DFT results

lanthanum yttrium aluminum oxide LaYAl2O6 in P-3m1 by GW (G0W0@PBE) → theoretical smallest direct gap 5.314 eV